First-principles data

compound; case; functional; remark; F_projectile [eV/Å]; projectile–nearest Cl distance [Å]; projectile depth below the topmost host atom (negative if above) [Å]; instantaneous projectile kinetic energy [eV]
silicon (100) (clean p(2×2) buckled-dimer starting surface, added chlorine coverage 10.2 nm⁻²); one impact of a neutral 50 eV Ar atom, at normal incidence, aiming point 0.1 Å from the highest-lying atom (Cl), impact line 0.10 Å from Cl 1.0 Å higher than the top and 1.68 Å from Si at the top, slab temperature 0 K, at the maximum of the force on the projectile; r2SCAN molecular dynamics; one trajectory, not a mean; 65.4; 1.38; -2.14; 12.86